First-principles data

Rb4OSe (P4/mmm, No. 123) was studied in DFT (PBEsol), where its electron effective mass equals 0.32 m_0. HfZrCuIn (I4/mmm) (at 15 GPa) was studied in DFT (PBEsol), where its lowest zone-center optical phonon frequency (negative if imaginary) equals 102.7 cm^-1. NbHf (Cmmm, No. 65) was studied in DFT-LDA, where its electronic DOS in a window of about ±0.2 eV centered on the Fermi energy equals 1.569 states/eV per atom and its ⟨vF⟩ equals 4.401 10⁵ m/s. Within DFT (r2SCAN), CoIr4 (I4/m, No. 87) is found to have an electronic DOS in a window of about ±0.4 eV centered on the Fermi energy of 0.900 states/eV per atom, a degree of spin polarisation around EF of -12.61 % and a largest on-site spin moment of 1.988 μB. Within SevenNet-l3i5 (machine-learned potential), ilmenite-type sodium manganese trichloride (+3% equibiaxial strain in (11-20)) is found to have a lowest zone-center optical phonon frequency (negative if imaginary) of 72.82 cm^-1. AlIrTiMg (F-43m, No. 216) was studied in PET-OMAD-S (machine-learned potential), where its ΔHf equals -0.6 eV/atom. Au4NiMg2 (I4/mmm, No. 139) was studied in PET-OMat-S (machine-learned potential), where its K0 equals 101 GPa. TiZr2 (I4/mmm) (on the lattice of HfZr2) was studied in optB86b-vdW, where its electronic DOS in a window of about ±0.2 eV centered on the Fermi energy equals 1.856 states/eV per atom and its ⟨vF⟩ equals 2.561 10⁵ m/s.